Simulation summary

Task: estimate the HSE06 on r2SCAN geometries result for substitutional P on the B site at the As-core 30° Shockley partial in BAs in #216 (Burgers vector 1/6⟨112⟩, line along ⟨110⟩, glide plane (111), core structure: glide set, with its core atoms paired along the line, one defect per 13.5 Å of line) (remark: the same calculation in r2SCAN missed its lab check in Si).
Answer: binding energy to the dislocation (positive if they attract, Fermi level 0.12 eV above the valence band) 0.16 eV and binding energy to the dislocation (positive if they attract, Fermi level 1.16 eV above the valence band) 1.69 eV

Task: estimate the PW6B95-D3(BJ)//ωB97X-D3(BJ) result for the gas-phase WH3Br2···BH3 adduct formed prior to ligand exchange to WH4Br and BH2Br (doublet) (remark: not checked against measurements; strong spin-orbit coupling is left out).
Answer: enthalpy at 298 K relative to the separated reactants -166.8 kJ/mol

Task: estimate the r²SCAN result for a Zn atom (bonded to 4 O; to 5 O without the defect; 3.74 Å from the defect) at an O vacancy (charge +2; the missing O was bonded to 2 Ga and 1 Zn; nearest metals Ga at 2.0 Å, Ga at 2.3 Å, Ga at 2.6 Å, Zn at 2.7 Å and In at 3.4 Å) in a-In–Ga–Zn–O with cation ratio In:Ga:Zn = 1:4:1 (remark: not checked against measurements; a learned potential made the glass; includes a lasting rearrangement of the glass; without the cell's charged background, about 0.2 eV higher per unit of positive charge; with the core hole its sign may differ).
Answer: initial-state Zn 1s binding-energy shift (relative to its element's mean in the defect-free film) 0.42 eV and initial-state Zn 1s binding-energy shift (relative to the same atom without the defect) 0.23 eV

Q: What does ωB97M-V//ωB97X-D3(BJ) give for the protonolysis reaction BBr(NH2)2(g) + NH3(g) → B(NH2)3(g) + HBr(g)?
A: The Eckart tunneling factor at the highest transition state (100 °C) is 1, the Eckart tunneling factor at the highest transition state (200 °C) is 1, the Eckart tunneling factor at the highest transition state (300 °C) is 1 and the Eckart tunneling factor at the highest transition state (400 °C) is 1.

Q: What does HSE06 at r2SCAN's lattice give for B on As's site in zinc-blende GaAs in F-43m (charge -2, Td symmetry)?
A: The mean distance from B to 4 Ga neighbours (for the defect's B, 64-site cell, one k-point) is 2.087 Å.

Task: estimate the RPBE//r2SCAN+rVV10 result for the etch reaction PdCl2(s) + H2O(g) → PdCl(OH)(g) + HCl(g) of bulk PdCl2 in Pnnm (remark: only r2SCAN+rVV10 has a lab check's verdict; another spin state is close in energy).
Answer: overall reaction energy per atom removed 2.22 eV

Task: estimate the r2SCAN ΔSCF on r2SCAN+rVV10 geometries result for a Cl atom (bonded to Nb; Cl-Nb 2.33 Å; one of 4 alike) of intact adsorbed NbCl5 on OH- and H-passivated Si(100)-2×1 (one of each per dimer, OH lining one side of the row and H the other) (coverage 0.85 per nm²) (remark: not checked against measurements; the surface is metastable, as it has a lower form; less sure, as electrons probably drifted into a level that the hole pulls down).
Answer: core-level Cl 2p3/2 binding-energy shift (relative to Cl bonded to Nb in gaseous NbCl5, a mean over 5 such atoms) -2.49 eV and final-state (screening) part of the Cl 2p3/2 shift (relative to Cl bonded to Nb in gaseous NbCl5, a mean over 5 such atoms) -1.42 eV

Task: estimate the HSE result for the Sn_Si–S_O complex in low quartz (SiO2) (charge +1, spin 1/2, about C1 symmetry, nucleus: O with 2 Si at 1.62 Å, 3.3 Å from the atom with the most spin).
Answer: principal ¹⁷O hyperfine value (smallest in size) -3.97 MHz, principal ¹⁷O hyperfine value (middle in size) -4.00 MHz, principal ¹⁷O hyperfine value (largest in size) -10.3 MHz and core-polarization part of the isotropic ¹⁷O hyperfine coupling 1.45 MHz

Q: What does r2SCAN with HSE06 band edges give for an Al_i center in alpha-Si3N4 (remark: a lower state may be missing; a charge may not be stable; the carriers may be the host's own)?
A: The lowest stable charge is -5 e.

Task: estimate the r2SCAN on HSE06 geometries result for the Nb_Hf–F_O complex in m-HfO2 (charge -1, spin 1/2, on the O site with 3 Hf at a mean 2.08 Å, about C1 symmetry, nucleus: F with 2 Hf at 2.09 to 2.22 Å and 1 Nb at 2.24 Å, part of the defect, 2.24 Å from the atom with the most spin) (remark: this charge is never the stable one).
Answer: net spin on the atom (in its Voronoi cell) 0.017 electrons

Q: What does LAK on r2SCAN geometries give for an O atom (neighbours Zn at 1.81 Å (which has 3 O), Zn at 1.91 Å (4 O), Zn at 1.95 Å (4 O); 3.3 Å from the defect) at an O vacancy with one H 2.0 Å away (charge 0; as H on metal; the missing O was bonded to 4 Zn; the metals nearest to the vacant site are Zn at 1.9 Å, Zn at 1.9 Å, Zn at 2.3 Å, Zn at 2.4 Å and Zn at 3.4 Å) in non-crystalline In-Zn oxide of metal composition In:Zn = 1:5 (remark: a learned potential made the glass; it may ionize in a larger cell; this form is never the stable one in HSE06)?
A: The net s spin on the atom (in its PAW sphere) is 0.002 electrons and the net p spin on the atom (in its PAW sphere) is 0.029 electrons.

Task: estimate the r2SCAN+rVV10 result for interstitial Na in Ge4SeS3 in P-1 (an ordered alloy).
Answer: distance from the Na atom to its nearest neighbour, S (charge +1) 2.50 Å